## atomic N adsorbed on TiN(111), with a full layer of O in the places of the next N, and H on one O in three, coverage of 1.08 nm⁻²
rev-vdW-DF2 results
remark: an idealized termination; a bond of the surface opens
d_min(N_ads-Ti_surf): 1.85 Å